First-principles data

formula; case; theory; remark; initial-state contribution to the O 1s binding energy shift from the average over O atoms in the defect-free film [eV]; O 1s binding energy shift in the initial-state approximation, relative to the same atom without the defect [eV]
InGaZnO4 (amorphous, quench rate = 3 K/ps); "O atom (bonded to 1 In, 2 Ga and 1 Zn; 2.74 Å from the defect) at an O vacancy (charge 0; the missing O was bonded to 1 In, 1 Ga and 2 Zn; nearest metals Ga at 1.6 Å, Zn at 1.9 Å, Zn at 2.5 Å, In at 2.5 Å and Ga at 3.5 Å)"; r2SCAN; "not checked against measurements; a learned potential made the glass; with the core hole its sign may differ"; 0.25; -0.09